DFT results

ordered PbS₀.₂₅Se₀.₇₅ (#166); revPBE0; theoretical Eg^dir: 1.417 eV
ScLa₅As₆ (#12); PET-OMAD-S (machine-learned potential); G_VRH: 20.60 GPa; E_Hill: 55.64 GPa; Poisson's ratio (Voigt–Reuss–Hill average): 0.351; polycrystalline P-wave velocity: 3.867 km s⁻¹; transverse sound velocity vt of the polycrystalline aggregate: 1.854 km s⁻¹; elastic Debye temperature θD: 205.7 K
NiPtFe₄ (#191), +2% biaxial strain in the (0001) plane, other dimensions held; PBEsol+DMFT; largest long-lived d-shell local moment in the paramagnetic state: 1.941 μ_B; largest instantaneous d-electron local moment: 2.445 μ_B
CuTa (#63); r2SCAN+rVV10 (remark: doubtful: it includes the strain energy of another functional's geometry); E_f: 0.13 eV atom⁻¹
UCd2O5 (C2/c), +3% biaxial strain in the (001) plane; PBEsol; εs: 15.6
Al₆AgCuLa₆Si₄ (#189); r²SCAN; average DOS within approximately ±0.4 eV of the Fermi level: 0.442 states/eV per atom
NaHSe (P21/m); HSE06 (remark: doubtful); harmonic average of the effective mass of holes over crystal directions: 0.682 mₑ
NbV₅Ta (#2), at 10 GPa; HSE06; theoretical electronic band gap: 0.00 eV
Ag₃KRb₂Sb₂ (#166), +2% biaxial strain in the (10-10) plane; r²SCAN; atomic volume: 34.0 Å^3/atom
Al₅Sb₃Te₃ (#25), +1.5% biaxial strain in the (001) plane; mBJ; theoretical Eg^dir: 1.311 eV
Mg₂N₂S (#12); PET-OMat-S (machine-learned potential); E_f: -0.62 eV atom⁻¹
ZrHf₂GeO₈ (#6); MACE-MPA-0 (machine-learned potential); atomic volume: 19.9 Å^3/atom
Ti3MoCo2Si3 (Amm2); MACE-MPA-0 (machine-learned potential); K0: 182 GPa
Ga₂CuPtSr (#129), +1% biaxial strain in the (001) plane; r²SCAN; a-axis lattice constant: 4.453 Å; length of lattice vector c: 9.803 Å; mass per unit volume: 8.298 g/cm3; nearest-neighbor distance averaged over all atoms: 2.666 Å; minimum first-shell distance around Sr: 3.274 Å; distance from strontium to the furthest atom in its first coordination sphere: 3.787 Å
C₅H₁₀N₂O₇P₂ (#2), at 4 GPa; r2SCAN0; theoretical Eg^dir: 7.212 eV
La2RhIn4Ge2 (I4/mmm), on the lattice of La2RhAl4Ge2; r²SCAN; average DOS within approximately ±0.2 eV of the Fermi level: 0.366 states/eV per atom
WMo₃Zr₂O₁₆ (#1), -1% biaxial strain in the (001) plane; PBEsol (remark: doubtful); electron effective mass: 1.86 mₑ
C₈H₆IN (#2); r2SCAN+D3(BJ); harmonic average of the effective mass of holes over crystal directions: 1.740 mₑ
Sn₂Rh₃Ba (#191); PBEsol; atomic volume: 20.6 Å^3/atom
SnNb₂Ti (#131); HSE06; average DOS within approximately ±0.2 eV of the Fermi level: 0.807 states/eV per atom
Ti3NbCo2 (P4/mmm); r²SCAN; E_f: -0.18 eV atom⁻¹
RhCd3Cu4 (I4/mmm); HISS; average DOS within approximately ±0.2 eV of the Fermi level: 0.244 states/eV per atom
V3WCN2 (Imm2); r²SCAN; mass per unit volume: 8.968 g/cm3; nearest-neighbor distance averaged over all atoms: 2.034 Å; a-axis lattice constant: 4.101 Å; cell parameter along the b axis: 4.144 Å; length of lattice vector c: 8.209 Å; mean first-shell distance at the V site: 2.053 Å
body-centered cubic Nb, -3% uniaxial strain along [001], other dimensions held; BEEF-vdW; average DOS within approximately ±0.2 eV of the Fermi level: 1.556 states/eV per atom; average Fermi velocity: 5.429 10⁵ m/s; energy difference ΔE with respect to the unstrained lattice: 14.17 meV per atom; uniaxial stress (+ tensile, − compressive): -7.867 GPa
NbAu₃S₃Se (#160); PET-OMat-S (machine-learned potential); atomic volume: 27.4 Å^3/atom
TaScBa₂O₆ (#123); SevenNet-0 (machine-learned potential); G_VRH: 87.02 GPa; E_Hill: 216.2 GPa; elastic stiffness c11: 284.5 GPa; elastic stiffness c12: 86.48 GPa; elastic stiffness c13: 77.43 GPa; elastic stiffness c33: 216.6 GPa
PdMo₈ (#139); PBEsol; K0: 262 GPa
V7Zn (I4/mmm); PBEsol; softest optical mode frequency at q = 0 (negative if unstable): 140.4 cm⁻¹
YPdAl5 (P4/mmm), -1% uniaxial strain along [100]; HSE06; atomic volume: 18.1 Å^3/atom
Pd₂Co (#71), +2.25% biaxial strain in the (001) plane; SevenNet-0 (machine-learned potential); energy difference ΔE with respect to the unstrained lattice: 10.12 meV per atom; mean in-plane normal stress in the tension-positive convention: 5.003 GPa
RbAlS2 (Ama2); TASK (remark: doubtful); harmonic average of the effective mass of holes over crystal directions: 2.643 mₑ
ordered Si₀.₂₅Ge₀.₇₅ (#160); PBEsol; E_f: 0.01 eV atom⁻¹